{"formula": "TaB2 (tantalum diboride)", "sg": "No. 191", "case": "diffusion of interstitial Cl, fastest diffusion direction, nearly isotropic, p(Cl2) = 1 bar, assuming a dilute solution and no compound formation", "xc": "r2SCAN+rVV10 + harmonic transition-state theory on rescaled r2SCAN geometries and vibrations", "remark": "not checked against measurements; the real crystal is probably full of vacancies, unlike this ideal one; the small cell strains the interstitial, raising its energy; the small cell strains the saddle, raising its energy", "log₁₀ of the permeability Φ (atoms m⁻¹ s⁻¹) at 100 °C": -145.0, "log₁₀ of the permeability Φ (atoms m⁻¹ s⁻¹) at 400 °C": -72.8, "log₁₀ of the permeability Φ (atoms m⁻¹ s⁻¹) at 800 °C": -39.3}
{"formula": "NiSi (nickel monosilicide)", "sg": "No. 62", "case": "diffusion of interstitial I, I on the Si site with that atom kicked out in the ground state, along the fastest diffusion direction, [010], at 1 bar I2, assuming a dilute solution and no compound formation", "xc": "PBEsol + harmonic transition-state theory on rescaled r2SCAN geometries and vibrations", "remark": "not checked against measurements; the lowest interstitial has a host atom off its site, which may take a high barrier to reach; the small cell strains the interstitial, raising its energy; the small cell strains the saddle, raising its energy; one saddle of the network is mostly a move of host atoms, with an assumed prefactor", "log₁₀ of the permeability Φ (atoms m⁻¹ s⁻¹) at 100 °C": -94.8, "log₁₀ of the permeability Φ (atoms m⁻¹ s⁻¹) at 400 °C": -44.9, "log₁₀ of the permeability Φ (atoms m⁻¹ s⁻¹) at 800 °C": -21.7}
{"formula": "V2AlC (vanadium aluminum carbide)", "sg": "No. 194", "case": "diffusion of interstitial O, fast-diffusion direction, which lies in the (001) plane, H2O/H2 atmosphere at 1 bar per gas, dilute-limit model excluding compound formation", "xc": "r2SCAN+rVV10 + harmonic transition-state theory on rescaled r2SCAN geometries and vibrations", "remark": "not checked against measurements; one saddle of the network is mostly a move of host atoms, with an assumed prefactor; beyond the dilute limit, so only a formal value", "log₁₀ of the permeability Φ (atoms m⁻¹ s⁻¹) at 100 °C": 6.3, "log₁₀ of the permeability Φ (atoms m⁻¹ s⁻¹) at 400 °C": 12.5, "log₁₀ of the permeability Φ (atoms m⁻¹ s⁻¹) at 800 °C": 15.5}
{"formula": "Ti2CN", "sg": "No. 141", "case": "diffusion of interstitial Cl, in its stable configuration Cl displaces C and occupies its site, along [001], where diffusion is fastest, HCl and H2 partial pressures of 1 bar each, dilute limit assumed, compound formation neglected", "xc": "PBEsol + harmonic transition-state theory on rescaled r2SCAN geometries and vibrations", "remark": "not checked against measurements; the lowest interstitial has a host atom off its site, which may take a high barrier to reach; in the undisturbed crystal it would dissolve less, bind to vacancies much more strongly and perhaps move faster; the small cell strains the interstitial, raising its energy; the small cell strains the saddle, raising its energy; a lower path may have been missed; reaching this path from the most stable site may cost more", "log₁₀ of the permeability Φ (atoms m⁻¹ s⁻¹) at 100 °C": -139.6, "log₁₀ of the permeability Φ (atoms m⁻¹ s⁻¹) at 400 °C": -69.9, "log₁₀ of the permeability Φ (atoms m⁻¹ s⁻¹) at 800 °C": -37.5}
{"formula": "Nb4N3", "sg": "No. 139", "case": "diffusion of interstitial Cl, Cl kicks out N and occupies its site en route, parallel to [001], the direction of fastest transport, in 1 bar Cl2, dilute-solution approximation, ignoring compound precipitation", "xc": "r2SCAN + harmonic transition-state theory", "remark": "not checked against measurements; the small cell strains the saddle, raising its energy; a lower path may have been missed", "log₁₀ of the permeability Φ (atoms m⁻¹ s⁻¹) at 100 °C": -72.1, "log₁₀ of the permeability Φ (atoms m⁻¹ s⁻¹) at 400 °C": -32.0, "log₁₀ of the permeability Φ (atoms m⁻¹ s⁻¹) at 800 °C": -13.4}
{"formula": "TiAl (titanium aluminide)", "sg": "No. 123", "case": "diffusion of interstitial Ar, maximum over directions in the (001) plane, p(Ar) = 1 bar, assuming infinite dilution and no compound formation", "xc": "PBEsol + harmonic transition-state theory on rescaled r2SCAN geometries and vibrations", "remark": "not checked against measurements; run without spin, though r2SCAN would give the crystal moments; reaching this path from the most stable site may cost more", "log₁₀ of the permeability Φ (atoms m⁻¹ s⁻¹) at 100 °C": -107.1, "log₁₀ of the permeability Φ (atoms m⁻¹ s⁻¹) at 400 °C": -52.2, "log₁₀ of the permeability Φ (atoms m⁻¹ s⁻¹) at 800 °C": -26.7}
{"formula": "Ti3SiC2 (titanium silicocarbide)", "sg": "No. 194", "case": "diffusion of interstitial O, O on the C site with that C atom displaced, fastest direction, in the (001) plane, 1 bar each of H2O and H2, dilute limit, no compound formation", "xc": "RPBE + harmonic transition-state theory on rescaled r2SCAN geometries and vibrations", "remark": "not checked against measurements; the lowest interstitial has a host atom off its site, which may take a high barrier to reach; reaching this path from the most stable site may cost more", "log₁₀ of the permeability Φ (atoms m⁻¹ s⁻¹) at 100 °C": 4.7, "log₁₀ of the permeability Φ (atoms m⁻¹ s⁻¹) at 400 °C": 11.7, "log₁₀ of the permeability Φ (atoms m⁻¹ s⁻¹) at 800 °C": 15.1}
{"formula": "Fe (iron)", "sg": "No. 229", "case": "diffusion of interstitial B, FM order, B2H6/H2 atmosphere with 1 bar of each gas, extrapolated from the dilute limit with compound formation suppressed", "xc": "RPBE + harmonic transition-state theory", "remark": "this method missed its lab check on diffusivities; beyond the dilute limit, so only a formal value", "log₁₀ of the permeability Φ (atoms m⁻¹ s⁻¹) at 400 °C": 17.6, "log₁₀ of the permeability Φ (atoms m⁻¹ s⁻¹) at 800 °C": 21.5}